- Ge₇Si [#156], Ga at the Si position (Ga_Si) (site 2 of 2), 1 out of 6: DFT (PBEsol) substitution energy E_sub 0.1 eV